| Compound | Symmetry | Theory | Remark | Energy of mixing from NbTiGe and ZrTiGe in the I4/mmm structure [meV/atom] |
|---|---|---|---|---|
| Ge2NbTi2Zr | I4mm, tetragonal | OFR2 | doubtful: it includes the strain energy of another functional's geometry | -4.475 |